Task: estimate the r2SCAN meta-GGA result for Zn3B7O13Cl (R3c) (remark: signs depend on the cell's orientation).
Answer: bare electronic contribution to r33 -0.19 pm/V, bare electronic contribution to r22 0.34 pm/V, bare electronic contribution to r13 -0.10 pm/V and bare electronic contribution to r51 -0.11 pm/V

Task: estimate the r2SCAN meta-GGA result for Rb2SiF6 (rubidium fluosilicate) (Fm-3m).
Answer: F_vib(50 K) 56 meV/atom, F_vib(100 K) 52 meV/atom, F_vib(200 K) 36 meV/atom, F_vib(298 K) 12 meV/atom, F_vib(600 K) -100 meV/atom and F_vib(1000 K) -305 meV/atom

Task: estimate the r2SCAN+rVV10 result for Ba5SnTe6 (C2/m).
Answer: root mean square displacement (RMSD) of Ba along the crystallographic a axis at 298 K 0.118 angstrom, rms displacement of Ba along the b axis at 298 K 0.118 angstrom, √⟨u_c²⟩ of Ba at 298 K 0.119 angstrom, root mean square displacement (RMSD) of Sn along the crystallographic a axis at 298 K 0.173 angstrom, rms displacement of Sn along the b axis at 298 K 0.170 angstrom and √⟨u_c²⟩ of Sn at 298 K 0.179 angstrom

Q: What does r2SCAN meta-GGA give for half-Heusler DyPtSb (remark: signs depend on the cell's orientation)?
A: The piezoelectric stress constant (e14) is 0.34 C/m2.

Q: What does r2SCAN+rVV10 give for Ba2HfS4 (I4/mmm)?
A: The max. phonon frequency is 474 cm⁻¹, the maximum longitudinal phonon frequency at the Gamma point is 427 cm⁻¹, the arithmetic mean of the phonon frequencies is 157 cm⁻¹, the T_D derived from the average phonon frequency is 302 K, the largest gap in the vibrational density of states (VDOS) is 38 cm⁻¹ and the zero-point energy is 29.2 meV/atom.

Q: What does r2SCAN meta-GGA give for In2AlN3 (Cmc21)?
A: The static dielectric constant is 11.0.

Q: What does r2SCAN meta-GGA give for Nd2MgSnO6 (P21/c) (at 300 K)?
A: The intragrain lattice thermal conductivity along a for a grain size of 100 nm is 3.3 W m⁻¹ K⁻¹, the intragrain lattice thermal conductivity along b for a grain size of 100 nm is 2.9 W m⁻¹ K⁻¹ and the κ_L ∥ c (within one 100 nm grain) is 3.2 W m⁻¹ K⁻¹.

Task: estimate the r2SCAN meta-GGA result for Ca2La2MgTi3O12 (P1).
Answer: wavenumber of the highest-lying longitudinal polar phonon 774 cm⁻¹

Q: What does r2SCAN meta-GGA give for BaFe2P2 (I4/mmm)?
A: The root-mean-square displacement of Ba along one axis at 298 K is 0.096 angstrom, the root-mean-square displacement of Fe along one axis at 298 K is 0.079 angstrom and the root-mean-square displacement of P along one axis at 298 K is 0.083 angstrom.

Task: estimate the r2SCAN meta-GGA result for CuMnSbS4 (Imma).
Answer: max. phonon frequency 341 cm⁻¹, arithmetic mean of the phonon frequencies 186 cm⁻¹, T_D derived from the average phonon frequency 356 K, largest gap in the vibrational density of states (VDOS) 22 cm⁻¹, zero-point energy 34.5 meV/atom and specific heat c_v at 298 K 0.439 kJ/(kg K)

Task: estimate the r2SCAN meta-GGA result for EuAl3(BO3)4 (europium aluminium borate) (C2) (temperature: 300 K).
Answer: intragrain lattice thermal conductivity along a for a grain size of 100 nm 4.8 W m⁻¹ K⁻¹, intragrain lattice thermal conductivity along b for a grain size of 100 nm 4.5 W m⁻¹ K⁻¹ and κ_L ∥ c (within one 100 nm grain) 4.5 W m⁻¹ K⁻¹

Q: What does r2SCAN meta-GGA give for BaZn3(BO3)2F2 (P-3) (temperature: 600 K)?
A: The frequency at 50% cumulative lattice thermal conductivity is 56 cm⁻¹ and the frequency at 90% cumulative lattice thermal conductivity is 259 cm⁻¹.

Task: estimate the r2SCAN+rVV10 result for Ba2MgSe3 (Pnma).
Answer: mean force-constant self-term for Ba 68 N/m, mean force-constant self-term for Mg 97 N/m and mean force-constant self-term for Se 78 N/m

Q: What does r2SCAN+U and HSE06 give for BaMn(BO3)2 (R-3)?
A: The high-frequency dielectric constant is 3.95, the ionic permittivity is 6.93, the real part of the refractive index is 1.99, the birefringence δ is 0.283, the electronic zero-frequency reflectivity R(0) is 0.109 and the electronic part of the polarisability (α_el) is 13.9 Å³ per formula unit.

Task: estimate the r2SCAN meta-GGA result for La2ScRhO6 (P2_1/c) (temperature: 300 K).
Answer: intragrain lattice thermal conductivity along a for a grain size of 100 nm 3.0 W m⁻¹ K⁻¹, intragrain lattice thermal conductivity along b for a grain size of 100 nm 2.9 W m⁻¹ K⁻¹ and κ_L ∥ c (within one 100 nm grain) 3.0 W m⁻¹ K⁻¹

Task: estimate the r2SCAN meta-GGA result for Ba3HoRu2O9 (P63/mmc).
Answer: F_vib(50 K) 54 meV/atom, F_vib(100 K) 52 meV/atom, F_vib(200 K) 38 meV/atom, F_vib(298 K) 17 meV/atom, F_vib(600 K) -88 meV/atom and F_vib(1000 K) -284 meV/atom

Q: What does r2SCAN meta-GGA give for LuZnPO (R-3m) (temperature: 600 K)?
A: The frequency at 50% cumulative lattice thermal conductivity is 51 cm⁻¹ and the frequency at 90% cumulative lattice thermal conductivity is 123 cm⁻¹.

As measured, Bi2O3 (α, P21/c) has a refractive index of 2.43 (at 589 nm).
Task: estimate the r2SCAN meta-GGA result for Bi2O3 (Pbcn).
Answer: high-frequency dielectric constant 5.45, ionic permittivity 32.4, real part of the refractive index 2.34, birefringence δ 0.233, electronic zero-frequency reflectivity R(0) 0.160 and electronic part of the polarisability (α_el) 12.6 Å³ per formula unit

Q: What does r2SCAN+U give for Ni5(SeO3)4Br2 (P-1)?
A: The mean vibrational wavenumber of the Ni sublattice is 201 cm⁻¹, the mean vibrational wavenumber of the Se sublattice is 263 cm⁻¹, the mean vibrational wavenumber of the Br sublattice is 93 cm⁻¹ and the mean vibrational wavenumber of the O sublattice is 461 cm⁻¹.

Task: estimate the r2SCAN meta-GGA result for ZnAl2TeSe3 (P1) (remark: signs depend on the cell's orientation).
Answer: d16 (SHG) -0.59 pm/V, d22 (SHG) 0.39 pm/V, d23 (SHG) -0.29 pm/V and d12 (SHG) -0.24 pm/V

Task: estimate the r2SCAN meta-GGA result for InNbO4 (indium orthoniobate) (C2/m).
Answer: calculated E_g^dir 4.29 eV

Q: What does r2SCAN meta-GGA give for Na6WP4 (P6_3mc) (remark: signs depend on the cell's orientation)?
A: The d33 (SHG) is 62.5 pm/V and the d31 (SHG) is 3.37 pm/V.

Q: What does r2SCAN + SOC give for YRhTe (F-43m) (remark: The undoped crystal's own electrons and holes change the coefficient by 10 μV/K or more up to 10¹⁹ per cm³ at 900 K, and the second set's often at heavier doping and lower temperature too. Those values hang on the gap, and on giving electrons and holes the same relaxation time. r2SCAN usually makes a gap too narrow. HSE06 gives these bands a gap of 0.79 eV)?
A: The intrinsic electrical conductivity divided by the relaxation time at 300 K is 2.6e-05 ×10¹⁸ per Ω m s, the intrinsic electrical conductivity divided by the relaxation time at 600 K is 0.015 ×10¹⁸ per Ω m s and the intrinsic electrical conductivity divided by the relaxation time at 900 K is 0.20 ×10¹⁸ per Ω m s.

Task: estimate the r2SCAN+rVV10 result for WO2F2 (tungsten dioxydifluoride) (Cmcm).
Answer: nearest-neighbour bond length d(W–O) 1.75 angstrom and nearest-neighbour bond length d(W–F) 1.86 angstrom